First-principles data

Calculations on SiH₃ adsorbed on O-precovered (5.9 nm⁻²) Si-terminated Mo₃Si(110) (surface cell area 1.35 nm²) with rev-vdW-DF2 yield a shortest Si-Mo distance (adsorbate Si, surface Mo) of 2.47 Å, a shortest bond between an Si atom of the adsorbate and an Si atom of the surface of 2.50 Å, a shortest H-Mo distance (adsorbate H, surface Mo) of 1.79 Å and a maximum Si–H bond distance in the adsorbate of 1.85 Å. Calculations on Si2H6 adsorbed on Mo(110) precovered with 2.3 acac per nm² (1.75 nm² cell, acac: acetylacetonate) with rev-vdW-DF2 (remark: it may split as it lands; the layer has a lower arrangement that the search missed) yield a shortest Si-Mo distance (adsorbate Si, surface Mo) of 2.54 Å, a shortest H-Mo distance (adsorbate H, surface Mo) of 1.83 Å, a maximum Si–H bond distance in the adsorbate of 1.76 Å and an internal Si-Si bond length of the adsorbate of 2.36 Å.